First-principles data

- Y8C4Bi in C2/m, (110) surface, 10.4 Å film: r2SCAN meta-GGA work function 2.73 eV